First-principles data

formula, system, functional, remark, "ΔEB(Ga 1s, initial state) with respect to the pristine-film Ga average [eV]", initial-state Ga 1s core-level binding energy shift relative to the same atom in the defect-free structure [eV]
amorphous InGaZnO4, "Ga atom (bonded to 5 O and 1 H; to 5 O without the defect; 1.86 Å from the defect) at interstitial H (charge -1; as H on metal; nearest metals Zn at 1.7 Å, Ga at 1.9 Å, In at 3.0 Å, In at 3.3 Å and Zn at 3.4 Å)", r²SCAN, "not checked against measurements; a learned potential made the glass; usually not the lowest form at this charge; without the cell's charged background, about 0.2 eV higher per unit of positive charge; with the core hole its sign may differ", 0.16, -0.16